pristine (110) facet of Mo, ordered monolayer of the phosphonic acid C12H27O3P (R-PO(OH)2 → RPO3* + H2, R = dodecyl), 4.77 molecules/nm², 1 per cell | optB88-vdW on rev-vdW-DF2 geometries (remark: not checked against measurements; noisy by about 0.05 eV) | work function of the uncoated surface: 4.85 eV